First-principles data

[DFT (r2SCAN)] Ni7B3 (nickel boride) in P6_3mc, slab: large: r²SCAN adsorption energy difference ΔE_N* − ΔE_O* = 0.06 eV